{"formula": "Cu2O(AsO4)", "sg": "Pnnm", "xc": "DFT-HSE06", "magnitude of the largest Cu magnetic moment within atomic spheres [Bohr magnetons]": 0.57}
{"formula": "Sr4FeSbO8", "sg": "Cmmm", "xc": "DFT-HSE06", "magnitude of the largest Fe magnetic moment within atomic spheres [Bohr magnetons]": 4.03, "magnitude of the largest O magnetic moment within atomic spheres [Bohr magnetons]": 0.13}
{"formula": "Th3VN6 (thorium vanadium nitride)", "sg": "Cmc21", "xc": "DFT-HSE06", "magnitude of the largest N magnetic moment within atomic spheres [Bohr magnetons]": 0.38}
{"formula": "SrRhF6 (strontium rhodium fluoride)", "sg": "R-3", "xc": "DFT-HSE06", "magnitude of the largest Rh magnetic moment within atomic spheres [Bohr magnetons]": 0.63}
{"formula": "Rb4PdPtAs2 (rubidium palladium platinum arsenide)", "sg": "C2/m", "xc": "DFT-HSE06", "magnitude of the largest Pt magnetic moment within atomic spheres [Bohr magnetons]": 0.27, "magnitude of the largest As magnetic moment within atomic spheres [Bohr magnetons]": 0.12, "magnitude of the largest Pd magnetic moment within atomic spheres [Bohr magnetons]": 0.11}
{"formula": "RbSrZnF6 (rubidium strontium zinc fluoride)", "sg": "Imma", "xc": "DFT-HSE06", "magnitude of the largest Zn magnetic moment within atomic spheres [Bohr magnetons]": 0.30, "magnitude of the largest F magnetic moment within atomic spheres [Bohr magnetons]": 0.17}
{"formula": "V6NS2", "sg": "C2/m", "xc": "DFT-HSE06", "magnitude of the largest V magnetic moment within atomic spheres [Bohr magnetons]": 1.28}
{"formula": "HoFeO3", "sg": "Pnma", "lab value": "ordered moment 4.6 μB (for Fe, 43 K)", "xc": "DFT-HSE06", "remark": "4f moments left out", "magnitude of the largest Fe magnetic moment within atomic spheres [Bohr magnetons]": 3.98}
{"formula": "RbCu2(SO4)2(OH)·H2O", "sg": "Cm", "xc": "DFT-HSE06", "magnitude of the largest Cu magnetic moment within atomic spheres [Bohr magnetons]": 0.78}
{"formula": "RbCdVF6 (rubidium cadmium vanadium fluoride)", "sg": "Imma", "xc": "DFT-HSE06", "magnitude of the largest V magnetic moment within atomic spheres [Bohr magnetons]": 1.52}
{"formula": "NaAl2WO6 (sodium aluminum tungsten oxide)", "sg": "C2/c", "xc": "DFT-HSE06", "magnitude of the largest W magnetic moment within atomic spheres [Bohr magnetons]": 0.41}
{"formula": "Na4PaHf3S8 (sodium protactinium hafnium sulfide)", "sg": "R-3m", "xc": "DFT-HSE06", "magnitude of the largest Pa magnetic moment within atomic spheres [Bohr magnetons]": 0.73}